Simulation summary

hybrid DFT (HSE06) run on SrCa₅Zn₆ [C2/m], neutral vacancy on the Ca sublattice (site 3 of 3), supercell of 36 atoms finished: density of states within about 0.4 eV of the Fermi energy = 0.613 states/eV per atom